First-principles data

crystal	system	theory	remark	preferred charge state for a Fermi level at the valence band top of amorphous La2O3 [e]	stable charge state at the CBM of amorphous La2O3 [e]
V_O + H near the interface of a-La2O3 on a-SiO2	2.4 Å deep in a-La2O3, measured from interface 1	HISS	one site in one model; shallow levels aren't counted; the passivant doesn't stay bonded at the defect; includes a wider rearrangement of the stack; its depth differs with its charge	3	-1